DFT results

Ca2AuSb in Fm-3m by r²SCAN -> magnetic moment 0.0 μ_B/atom
YMn4Al7Te16 in P-4 by HSE -> magnetic moment 0.0 μ_B/atom
Fe2Si in P-3m1 by r²SCAN -> magnetic moment 0.0 μ_B/atom
Mn4MoN5 in I4/m by r²SCAN -> magnetic moment 0.0 μ_B/atom
K3Y15Sn4Se14 in P-1 by r²SCAN -> magnetic moment 0.0 μ_B/atom
Ti16Os16Ir16Ga15Ge in I-43m by r²SCAN -> magnetic moment 0.0 μ_B/atom
MgZr2N3 in I4/mmm by r²SCAN -> magnetic moment 0.0 μ_B/atom
Ir3CuSn4 in Pmn2_1 by r²SCAN -> magnetic moment 0.0 μ_B/atom
Fe6AlGe in P4/mmm by r²SCAN -> magnetic moment 1.8 μ_B/atom
Er3Rh2Ge3 in Cmcm by r²SCAN (remark: 4f moments left out) -> magnetic moment 0.0 μ_B/atom
NaLaTi2O6 in R32 by r²SCAN -> magnetic moment 0.0 μ_B/atom
Cs2Rb3Na2Ag8V5O20 in I-42m by r²SCAN+rVV10 -> magnetic moment 0.0 μ_B/atom
Ti5ON3 in R3m by r²SCAN -> magnetic moment 0.0 μ_B/atom
La32CTe23 in I-4 by r²SCAN+rVV10 -> magnetic moment 0.0 μ_B/atom
CsCdAl2As3 in Ama2 by r²SCAN+rVV10 -> magnetic moment 0.0 μ_B/atom
AgAuSe4 in P2_1/m by r²SCAN+rVV10 -> magnetic moment 0.0 μ_B/atom
RaHfN2 in P4/nmm by r²SCAN+rVV10 -> magnetic moment 0.0 μ_B/atom
Ag4SnGe3P4H12I12 in P1 by HSE -> magnetic moment 0.0 μ_B/atom
Al12C5S8 in I-4 by r²SCAN+rVV10 -> magnetic moment 0.0 μ_B/atom
FeRh in P4/nmm by r²SCAN -> magnetic moment 2.0 μ_B/atom; vs lab value: FeRh (CsCl-type, Pm-3m): saturation moment per atom 1.85 μB (polycrystal, 52.0 at.% Rh; high-temperature ferromagnetic phase, extrapolated to 0 K, magnetization)
KHf4Cu2Si4P2Se2F in I4/mmm by r²SCAN+rVV10 -> magnetic moment 0.0 μ_B/atom
Ag16B15NO32 in P1 by r²SCANh -> magnetic moment 0.0 μ_B/atom
Mn8Ge in Cmcm by r²SCAN -> magnetic moment 0.0 μ_B/atom
La6Ac2O10NF in Pm by r²SCAN -> magnetic moment 0.0 μ_B/atom